With r²SCAN, we obtain for Mn at the symmetric (11-21)[1-100] tilt GB in Ru (hcp) (Ru-site substitution, solute areal density 4.77 nm⁻²) a smallest distance between an manganese atom and any ruthenium atom of 2.49 angstrom, a QTAIM (Bader) atomic charge of the Mn solute of 0.72 e, a solute-induced expansion normal to the boundary (relative to the clean boundary) of -0.04 angstrom and a magnetic moment at the Mn solute site of 3.19 Bohr magnetons. With r²SCAN, we obtain for the Σ3 (111) symmetric tilt grain boundary about the [1-10] axis in CsCl-type RuAl, with Mn substituting for Ru (areal solute density 6.49 atoms/nm²) a smallest distance between an manganese atom and any ruthenium atom of 2.32 angstrom, a smallest distance between an manganese atom and any aluminum atom of 2.59 angstrom, a QTAIM (Bader) atomic charge of the Mn solute of 0.01 e, a solute-induced expansion normal to the boundary (relative to the clean boundary) of 0.01 angstrom and a magnetic moment at the Mn solute site of 3.24 Bohr magnetons.